First-principles data

DFT-LDA run on Y2Sc4AlInN8 in Fmmm finished: In–neighbour distance averaged over the 6 closest atoms = 2.302 Å
PBE+D3(BJ) run on BiInTe3 in C2/m, #12 finished: In–neighbour distance averaged over the 6 closest atoms = 3.064 Å
DFT (PBEsol) run on Sc3AlInN5 in Cm, #8 finished: In–neighbour distance averaged over the 6 closest atoms = 2.287 Å, Al–neighbour distance averaged over the 6 closest atoms = 2.142 Å
DFT (PBEsol) run on Al2InGa3Sb6 in C2 finished: In–neighbour distance averaged over the 6 closest atoms = 3.035 Å, Al–neighbour distance averaged over the 6 closest atoms = 2.916 Å
r2SCAN meta-GGA run on Y6Sc4InGaN12 in C2/m, #12 finished: In–neighbour distance averaged over the 6 closest atoms = 2.431 Å, Ga–neighbour distance averaged over the 6 closest atoms = 2.350 Å
DFT (PBEsol) run on Sc9AlIn2N12 in C2/m, #12 finished: In–neighbour distance averaged over the 6 closest atoms = 2.283 Å, Al–neighbour distance averaged over the 6 closest atoms = 2.143 Å
r2SCAN meta-GGA run on wolframite indium tantalate in P2/c, #13 finished: In–neighbour distance averaged over the 6 closest atoms = 2.173 Å
DFT (PBEsol) run on Sc2InGaSi4O14 in C2, #5 finished: In–neighbour distance averaged over the 6 closest atoms = 2.153 Å, Ga–neighbour distance averaged over the 6 closest atoms = 2.027 Å